{"formula": "bare Ru(0001) slab", "case": "reaction HfCl4 → HfCl3* + Cl* at a full inhibitor layer of isopropanol (bound by iPrOH → C3H7O* + ½ H2; 3.8 per nm²), 1.57 nm² cell", "xc": "r2SCAN+rVV10", "remark": "not checked against measurements; the inhibitors move aside, over an unknown barrier; the top may be a constrained point on the way into the layer", "ETS − E(separated reactants) [eV]": -0.21, "shift of the transition-state energy by the inhibitor, inhibited less uninhibited surface, each at its best site [eV]": 2.60}
{"formula": "Pca2_1 ZrO2:(Y,Ti) with 6.25% Y and 3.12% Ti on the cation sublattice and 1.56% charge-compensating V_O on the O sublattice", "case": "stress-free, one quasi-random Zr29Y2TiO63 cell", "xc": "r2SCAN+rVV10", "average effective coordination number of Y": 6.8, "mean bond distance of Y to its bonded neighbours [Å]": 2.272, "average effective coordination number of Zr": 6.7, "mean bond distance of Zr to its bonded neighbours [Å]": 2.144, "average effective coordination number of Ti": 5.6, "mean bond distance of Ti to its bonded neighbours [Å]": 1.986}
{"formula": "bare Co(0001)", "case": "reaction [C4H7O]* + HfCl4 → Cl* + [C4H7O]HfCl3* at a full inhibitor layer of butanal (bound by butanal → C4H7O* + ½ H2; 6.1 per nm²), 1.47 nm² cell, gas at 10 Pa", "xc": "transition-state theory on rev-vdW-DF2//r2SCAN+rVV10", "remark": "not checked against measurements; a higher saddle may lie on the way; from a constrained structure, not a true saddle; the product can fall back, so it assumes a further step that takes 1 s; the top may be a constrained point on the way into the layer; with estimated vibrations", "log₁₀ of the net reaction rate per surface site (s⁻¹) at 150 °C, side reactions ignored": -38.0, "log₁₀ of the net reaction rate per surface site (s⁻¹) at 250 °C, side reactions ignored": -33.4, "log₁₀ of the net reaction rate per surface site (s⁻¹) at 350 °C, side reactions ignored": -30.2}
{"formula": "amorphous In-Ga-Zn oxide (In:Ga:Zn = 1:4:1)", "case": "Ga atom (bonded to 5 O; to 4 O without the defect; 2.47 Å from the defect) at interstitial H (charge -1; as a hydroxyl; nearest metals Ga at 2.4 Å, Ga at 2.5 Å, In at 2.6 Å, Ga at 2.7 Å and In at 2.9 Å)", "xc": "r2SCAN meta-GGA", "remark": "not checked against measurements; a learned potential made the glass; metals trap two of the electrons, and in HSE06 such forms are almost never as stable as charge +1; includes a lasting rearrangement of the glass; without the cell's charged background, about 0.2 eV higher per unit of positive charge; with the core hole its sign may differ", "Ga 1s XPS binding energy shift (initial-state approximation) referenced to the mean of all Ga sites in the defect-free film [eV]": 0.01, "initial-state Ga 1s core-level shift (CLS) from the same atom's binding energy in the pristine structure [eV]": -0.12}
{"formula": "non-crystalline In–Ga–Zn oxide with [In]:[Ga]:[Zn] = 1:1:2", "case": "Zn atom (bonded to 4 O; 3.95 Å from the defect) at an O vacancy (charge 0; the missing O was bonded to 1 In and 2 Ga; nearest metals Ga at 1.5 Å, Ga at 1.6 Å, In at 2.3 Å, Zn at 3.1 Å and Ga at 3.4 Å)", "xc": "HSE06 on r2SCAN geometries", "remark": "such values missed their lab check; a learned potential made the glass", "QCC C_Q for Zn-67 [MHz]": -27.1}
{"formula": "β-Si3N4", "case": "Si-site Y, charge -2, spin 1/2, about Cs symmetry, nucleus: N with 2 Si at 1.62 to 1.65 Å and 1 Y at 2.11 Å, 2.11 Å from the atom with the most spin, mean of 2 alike", "xc": "HSE06 hybrid DFT", "remark": "this charge is never the stable one", "nitrogen-14 hyperfine interaction tensor eigenvalue closest to zero [MHz]": 8.77, "¹⁴N A-tensor eigenvalue of intermediate magnitude [MHz]": 9.03, "¹⁴N hyperfine A-tensor eigenvalue with the largest absolute value [MHz]": 12.2, "core-polarization contribution to the ¹⁴N isotropic hyperfine coupling constant [MHz]": -0.31}
{"formula": "amorphous indium zinc oxide (1:3 In:Zn) with one O replaced by F", "case": "at an O site originally bonded to Zn at 1.99 Å, Zn at 2.02 Å, In at 2.13 Å, In at 2.30 Å", "xc": "DD-PBE0", "remark": "a learned potential made the glass; not checked against measurements; one site in one model", "E_CBM - E(-/+) [eV]": -0.44}
{"formula": "Si–Re pair (neutral atoms, isolated)", "case": "lowest electronic state found, classical scattering by the repulsive part of the potential, by centre-of-mass energy", "xc": "scalar-relativistic LDA", "remark": "not checked against measurements", "momentum-transport cross section for collisions at 100 eV [Å²]": 3.86, "momentum-transport cross section for collisions at 300 eV [Å²]": 2.40, "momentum-transport cross section for collisions at 1000 eV [Å²]": 1.26, "momentum-transport cross section for collisions at 3000 eV [Å²]": 0.641}
{"formula": "epitaxial AlAs on GaAs(001) with no misfit strain relaxation", "case": "As atom (bonded to 4 Al at 2.46 Å; 7.8 Å into the AlAs from the interface) in a stack", "xc": "PBEsol ΔSCF on HSE06 geometries", "remark": "atoms' shifts narrowly missed their lab check; one small model of the interface; includes this model's interface dipole", "ΔBE(As 3d) vs. the GaAs interior mean [eV]": -0.09, "initial-state As 3d binding-energy shift with respect to the average line position in the GaAs interior [eV]": -0.34, "core-hole screening contribution to the As 3d shift with respect to the average line in the interior of the GaAs [eV]": 0.25}
{"formula": "In-Zn-O in the amorphous phase (In:Zn at. ratio 2:1)", "case": "In atom (bonded to 5 O; 3.90 Å from the defect) at interstitial H (charge -1; as H on metal; nearest metals Zn at 1.7 Å, In at 2.0 Å, Zn at 2.7 Å, In at 2.8 Å and In at 3.2 Å)", "xc": "r2SCAN meta-GGA", "remark": "not checked against measurements; a learned potential made the glass; usually not the lowest form at this charge; without the cell's charged background, about 0.2 eV higher per unit of positive charge; with the core hole its sign may differ", "In 1s XPS binding energy shift (initial-state approximation) referenced to the mean of all In sites in the defect-free film [eV]": -0.23, "initial-state In 1s core-level shift (CLS) from the same atom's binding energy in the pristine structure [eV]": -0.12}
{"formula": "hydroxylated α-cristobalite SiO2(101) with 4.9 single silanols per nm²", "case": "reaction O-SiH2(NEt2)* + NH3 → O-SiH2(NH2)* + HNEt2 (co-reactant's ligand exchange; following O-H* + SiH2(NEt2)2 → O-SiH2(NEt2)* + HNEt2; the grafted Si is bonded to one O of the surface), 1.63 nm² cell", "xc": "ωB97M-V//r2SCAN+rVV10", "remark": "r2SCAN+rVV10 missed its lab check on barriers; a higher saddle may lie on the way; the saddle covers only part of the step", "transition-state energy relative to the adsorbed state [eV]": 0.67, "saddle-point energy relative to the separated reactants [eV]": 0.18, "reverse barrier from the adsorbed products [eV]": 0.56, "maximum uphill energy along the full pathway through desorption, from any state to any later one [eV]": 0.67}
{"formula": "gaseous 2-C4F6", "case": "name: hexafluoro-2-butyne", "xc": "CCSD(T)//ωB97X-D3(BJ)", "remark": "not checked against measurements", "VDE (anion) [eV]": 2.17}
{"formula": "zinc-blende BP", "sg": "F-43m", "case": "Co on B's site, charge +1, 1 unpaired electron, no free-carrier scattering", "xc": "HSE06 (partly with r2SCAN force constants) + T-matrix and Boltzmann transport", "remark": "the same calculation in r2SCAN missed its lab check on dopants that give free carriers; leaves out scattering by the defect's spin or reorientation; rough, as its spin state depends on the k-points", "defect concentration giving ΔκL/κL,0 = −10% at room temperature [cm⁻³]": 5.7e+17, "defect concentration giving ΔκL/κL,0 = −50% at room temperature [cm⁻³]": 1.1e+19}
{"formula": "low-density a-InGaZnO4 model with ρ = 5.24 g·cm⁻³", "case": "O atom (neighbours Ga at 1.93 Å (which has 4 O), Zn at 1.97 Å (4 O), Zn at 2.01 Å (4 O), In at 2.33 Å (4 O); 3.27 Å from the defect) at an O vacancy holding one H (charge 0; as H on metal; the missing O was bonded to 1 In, 1 Ga and 1 Zn; nearest metals Ga at 1.9 Å, Zn at 2.3 Å, In at 2.3 Å, Zn at 2.7 Å and In at 3.2 Å)", "xc": "r2SCAN meta-GGA", "remark": "not checked against measurements; a learned potential made the glass; it may ionize in a larger cell; this form is never the stable one in HSE06", "¹⁷O a_iso [MHz]": -116, "smallest-magnitude ¹⁷O A-tensor principal component [MHz]": -104, "¹⁷O HFC tensor principal value of intermediate magnitude [MHz]": -104, "¹⁷O hyperfine coupling Azz (largest-magnitude principal value) [MHz]": -140}
{"formula": "non-crystalline In–Ga–Zn oxide with [In]:[Ga]:[Zn] = 1:3:2", "case": "Ga atom (bonded to 4 O at 1.82 to 1.85 Å), defect-free, quenched sample 5", "xc": "LAK on r2SCAN geometries", "remark": "such values missed their lab check; a learned potential made the glass", "gallium-71 quadrupolar coupling C_Q [MHz]": -6.7}
{"formula": "gaseous MoCl5(NH2)⁺", "case": "doublet, rearranged, cation of: amidopentachloromolybdenum", "xc": "ωB97X-D3(BJ)", "Hirshfeld atomic charge of Mo [e]": 0.73, "minimum Hirshfeld atomic charge q(Cl) [e]": -0.04, "Hirshfeld charge of the most positive chlorine atom [e]": 0.13, "Hirshfeld spin density on Mo": 0.84, "lowest Hirshfeld spin population among the chlorine atoms": 0.00, "maximum Hirshfeld spin population ρs(Cl)": 0.08}